Simulation summary

Pd6Te in #166, (10-11) face, terminated by a half layer of Te, with Pd beneath / DFT (r2SCAN) / specific surface energy 1.3 J m⁻²
Sr2TmReO6 in #225, (110) face, terminated by 2 O, with Sr2TmReO2 beneath / DFT (r2SCAN) / specific surface energy 1.4 J m⁻²
tetragonal arsenic anhydride, (101) face, As-terminated, with O and O beneath / DFT (r2SCAN) / specific surface energy 1.2 J m⁻²
K2PtTe2 in #71, (010) face, Te-terminated, with K2Pt beneath / r2SCAN+rVV10 / specific surface energy 0.5 J m⁻²
Hf2RhAl3 in #166, (01-12) face, terminated by a half layer of Al, with Hf beneath / DFT (r2SCAN) / specific surface energy 2.2 J m⁻²
Y7Au2Te2 in #44, (100) face, Y7Au2Te2-terminated, with Y7Au2Te2 beneath / DFT (r2SCAN) / specific surface energy 1.1 J m⁻²
ThCo2Sn2 in #129, (001) face, terminated by a half layer of Sn, with Co beneath / DFT (r2SCAN) / specific surface energy 1.2 J m⁻²
CaCu2Sn2 in #12, (40-1) face, Cu-terminated, with CaSn2 beneath / DFT (r2SCAN) / specific surface energy 0.7 J m⁻²
CaYCuSe2S in #63, (001) face, terminated by a half layer of CaCuS, with Se beneath / DFT (r2SCAN) / specific surface energy 0.6 J m⁻²
rubidium calcium tribromide in #62, (001) face, terminated by 2 Br, with Br beneath / r2SCAN+rVV10 / specific surface energy 0.3 J m⁻²
Pt in Fm-3m, (111) surface, ending in Pt over Pt / DFT (r2SCAN) / specific surface energy 1.7 J m⁻² [experiment: Pt (Fm-3m): mean surface energy 2.28 J/m² (solid at melting point)]
CuAu-type In0.5Ga0.5As, (112) face, As-terminated, with InGa beneath / r2SCAN+rVV10 / specific surface energy 0.7 J m⁻²
LaNiP in P63/mmc, (10-14) surface, ending in NiP over 2 La / DFT (r2SCAN) / specific surface energy 1.1 J m⁻²
Sc3GaC in #221, (110) face, terminated by a half layer of Sc, with ScGaC beneath / DFT (r2SCAN) / specific surface energy 1.7 J m⁻²
ScPdZn in Cmcm, (130) surface, ending in Pd over Sc / DFT (r2SCAN) / specific surface energy 1.3 J m⁻²
Zn2MnTa2O8 in #15, (110) face, terminated by Zn (out of ZnO), with O, O (out of ZnO) and Mn beneath / r2SCAN+U / specific surface energy 1.2 J m⁻²
FeB-type manganese monoboride, (100) face, Mn-terminated, with B beneath / DFT (r2SCAN) / specific surface energy 3.2 J m⁻²
Ba3GdInS6 in #167, (05-54) face, S-terminated, with S and S beneath / r2SCAN+rVV10 / specific surface energy 0.8 J m⁻²
LaMgNi4 in #216, (100) face, terminated by a half layer of Mg, with 2 Ni beneath / DFT (r2SCAN) / specific surface energy 1.4 J m⁻²
rock-salt zirconium(III) nitride, (110) face, terminated by a half layer of ZrN, with ZrN beneath / DFT (r2SCAN) / specific surface energy 2.3 J m⁻²
Pd(SO4)2 in C2/m, (100) surface, ending in O over S, O and 2 O / r2SCAN+rVV10 / specific surface energy 0.2 J m⁻²
AgIrSbO6 in #163, (10-10) face, terminated by Sb (out of IrSb), with a half layer of O, a half layer of O, Ir (out of IrSb) and Ag2O4 beneath / DFT (r2SCAN) / specific surface energy 1.0 J m⁻²
Eu3NbO6 in #14, (10-1) face, O-terminated, with O and O beneath / DFT (r2SCAN) / specific surface energy 1.0 J m⁻²
AuBe12 in I4/mmm, (110) surface, ending in half a plane of Be over 2 Be and 2 Be / DFT (r2SCAN) / specific surface energy 1.7 J m⁻²
antiperovskite Sc3SnC, (111) face, terminated by a half layer of C, with Sc3Sn beneath / DFT (r2SCAN) / specific surface energy 1.9 J m⁻²
TlTaS3 in Pnma, (101) surface, ending in S over Tl / DFT (r2SCAN) / specific surface energy 0.2 J m⁻²
Ba2Al2S5 in #15, (110) face, BaAl-terminated, with 2 S beneath / r2SCAN+rVV10 / specific surface energy 0.8 J m⁻²
y-YPS, (010) face, terminated by a half layer of Y, with 2 O beneath / DFT (r2SCAN) / specific surface energy 1.5 J m⁻²
Sr2Cu6P5 in #139, (107) face, Cu-terminated, with CuP beneath / DFT (r2SCAN) / specific surface energy 0.6 J m⁻²
Sr4ScMoO8 in #10, (001) face, terminated by 2 O, with 2 Sr beneath / r2SCAN+U / specific surface energy 0.8 J m⁻²
indium orthovanadate in #63, (110) face, O-terminated, with V and 2 O beneath / DFT (r2SCAN) / specific surface energy 1.3 J m⁻²
EuAl2 in Fd-3m, (110) surface, ending in half a plane of Al over EuAl / DFT (r2SCAN) / specific surface energy 1.1 J m⁻²